Compound, System, Functional, Remark, Result
a-SiO2 with 4.1 F atoms/nm², "etch step (*O)2SiF2 + CF2(g) → (*O)SiF2-CF2-*O (CF2 inserting into the Si-O back bond; once the site has reacted with 1 HF), at a site with one Si that starts bonded to F at 1.56, F at 1.57, O at 1.60 and O at 1.60 Å, whose 1.60 Å bond breaks, 1.45 nm² cell", transition-state theory on HSE06-D3(BJ)//r²SCAN+rVV10, "r2SCAN+rVV10 missed its lab check on barriers; one patch of a glass that a learned potential made; one site of one small amorphous model; the surface is metastable, as it has a lower form", log base 10 of the number of barrier crossings per second per open site from the gas at 25 °C and 1 Torr -6.9; log base 10 of the number of barrier crossings per second per open site from the gas at 250 °C and 1 Torr -3.6; log base 10 of the number of barrier crossings per second per open site from the gas at 600 °C and 1 Torr -1.6; log10 of the rate constant in s⁻¹ for reaction from the adsorbed state at 25 °C 0.1; log10 of the rate constant in s⁻¹ for reaction from the adsorbed state at 250 °C 4.5
"Ge(111), with one H on each top Ge atom", "etch step (*Ge)SiI3 + H2O(g) → *GeH + SiI3(OH)(g) (H2O breaking the last Si-Ge back bond), 1.25 nm² cell", transition-state theory on r²SCAN+rVV10, this method missed its lab check on barriers, log base 10 of the number of barrier crossings per second per open site from the gas at 25 °C and 1 Torr -21.9; log base 10 of the number of barrier crossings per second per open site from the gas at 250 °C and 1 Torr -11.6; log base 10 of the number of barrier crossings per second per open site from the gas at 600 °C and 1 Torr -5.9; log10 of the rate constant in s⁻¹ for reaction from the adsorbed state at 25 °C -16.9; log10 of the rate constant in s⁻¹ for reaction from the adsorbed state at 250 °C -5.3
"F-Si(100) surface (2×1, 1 F on each dimer atom)", "etch step Br2(g) → Br (on a further Si) + Br (on a further Si), with the surface's Si-Si parted (the first reaction of Br2 near the Si-Si back bond of (*Si)SiF3; once the site has reacted with 2 F2), 1.18 nm² cell", transition-state theory on RPBE//r²SCAN+rVV10, r2SCAN+rVV10 missed its lab check on barriers; another bond may react more easily, log base 10 of the number of barrier crossings per second per open site from the gas at 25 °C and 1 Torr -13.8; log base 10 of the number of barrier crossings per second per open site from the gas at 250 °C and 1 Torr -7.1; log base 10 of the number of barrier crossings per second per open site from the gas at 600 °C and 1 Torr -3.4